## ordered ZrS₁.₅Se₀.₅ (No. 156), with the lattice vectors of Sn₂S₃Se
PBE+D3(BJ) results
calculated direct band gap: 1.048 eV

## Mo3ReS4Se4 (P3m1), -1.5% biaxial strain in the (0001) plane
r²SCAN+rVV10 results
calculated bandgap energy: 0.00 eV

## T1-phase NbNaO₃ (No. 63)
DFT (PBEsol) results
relative energy E_rel (reference: Pm3̄m structure): -17.02 meV/atom

## MoTaN₂ (No. 12), -0.8% axial strain in the [010] direction
DFT (PBE) results
distance from tantalum to the furthest atom in its first coordination sphere: 2.248 Å
mean ε_trans: 0.212 %

## CsRbCl2 (R-3m)
PBE+D3 results
E_f: -2.15 eV per atom

## Hg₅Cd₂Te₇ (No. 160)
WC results
E_f: -0.20 eV per atom

## Ga₂InP₃ (No. 186)
r²SCAN+D4 results
V/N: 21.8 A^3/atom

## GeBi₂Sb₂Te₇ (No. 156), +2% biaxial strain parallel to (0001), zero out-of-plane strain
rev-vdW-DF2 results
remark: doubtful: the gap is so narrow that the bands may be inverted
direction-averaged hole mass mh (harmonic mean): 0.088 mₑ

## CuI (P4/nmm)
PBE+D3(BJ) results
mass density: 6.356 g/cm^3
average distance from each atom to its closest neighbor: 2.645 Å
lattice constant a: 4.011 Å
c-axis lattice parameter: 6.184 Å
smallest separation between any copper atom and another atom: 2.645 Å
experiment: CuI (marshite, F-43m): density = 5.63 g/cm³

## elpasolite AgCs₂SbCl₆
DFT (PBEsol) results
calculated direct band gap: 2.260 eV

## MgPbLi₂P₂O₈ (No. 147)
DFT (PBE) results
remark: doubtful
direction-averaged hole mass mh (harmonic mean): 4.502 mₑ

## GaY₃P₄ (No. 221)
DFT (r2SCAN) results
E_f: -1.28 eV per atom